{"formula": "Cd2PbS3", "sg": "P63mc", "xc": "DFT-r2SCAN", "remark": "doubtful: two programs disagree under PBEsol", "CBM effective mass [mₑ]": 0.61}
{"formula": "monoclinic GaAlPSb", "sg": "#9", "xc": "PET-OMAD-S+D3(BJ) (machine-learned potential)", "bulk elastic modulus [GPa]": 69}
{"formula": "tetragonal Al4GaP5", "sg": "#119", "xc": "DFT (LDA)", "remark": "doubtful", "CBM effective mass [mₑ]": 0.32}
{"formula": "hexagonal Mg3BN3", "sg": "#194", "case": "biaxially strained by -1.5% in the (0001) plane", "xc": "rVV10", "remark": "without LO-TO splitting", "maximum zone-center phonon frequency (no LO-TO splitting) [cm-1]": 1803}